Calculated properties

amorphous Al3O3N, reaction Al-N + NH3 → Al-NH2 + H-N of one molecule with one Al-N bond, at one 2.04 Å bond picked for a low transition state, with the attacked Al bonded to 1 O and 3 N, and the leaving N to 4 Al at angles of 107°, 110° and 112° to the bond, at the transition state
functional: r2SCAN+rVV10
remark: a learned potential made the glass; other bonds change too
net Bader charge of the aluminum atom under attack: 2.43 e
partial charge (Bader) on the leaving N: -2.21 e
Bader charge on the N atom of the molecule: -1.56 e
partial charge (Bader) on the transferred H: 0.46 e